DFT results

- Ni2CuC2 in R-3m: r2SCAN meta-GGA heat of formation 0.29 eV atom⁻¹
- Ti6W7S26 in Cm, spin polarization neglected: r2SCAN+rVV10 heat of formation -1.15 eV atom⁻¹
- Ba2NiGe2P5 in P-1: r2SCAN meta-GGA heat of formation -0.62 eV atom⁻¹
- rubidium ferrite (RbFeO2) in Pbca: r2SCAN+U heat of formation -1.78 eV atom⁻¹
- LiPb4MnTa5S11 in P3m1: r2SCAN+rVV10 heat of formation -1.09 eV atom⁻¹
- Ti3Cr3Ge2Si in P-62m: r2SCAN meta-GGA heat of formation -0.50 eV atom⁻¹
- Hf4S5 in P6_3/mmc: r2SCAN+rVV10 heat of formation -1.65 eV atom⁻¹
- Cu4Co2O5 in Pc: r2SCAN+U heat of formation -0.74 eV atom⁻¹